DFT results

formula & case & theory & remark & result \\
\hline
gaseous Se(CF3)⁺ & triplet, cation of: (trifluoromethyl)selenium & PBE0-D3(BJ)//ωB97X-D3(BJ) & the singlet is spin-contaminated, so the true gap is probably about twice this & electronic energy of the singlet relative to the triplet 0.43 eV \\
gaseous Pd(allyl)F⁺ & doublet, cation of: (allyl)fluoropalladium & ωB97X-D3(BJ) & - & shortest Pd-C distance (center to ligand) 2.159 Å; longest Pd-C distance (center to ligand) 2.176 Å; Pd-F distance 1.851 Å; F-Pd-allyl angle 177 degrees \\